HSE06 hybrid DFT gives Pb2ZnMoO6 (R3m) a calculated band gap of 2.90 eV.

r2SCAN meta-GGA predicts that K2MgPb6 (P-3m1) has a volume of 33.2 Å³ per atom.

r2SCAN meta-GGA gives RbAu (I41/amd) a calculated least direct gap of 0.34 eV.

r²SCAN+rVV10 gives Li6Mg5In4Cl20 (P21/c) a formation energy of -1.89 eV per atom.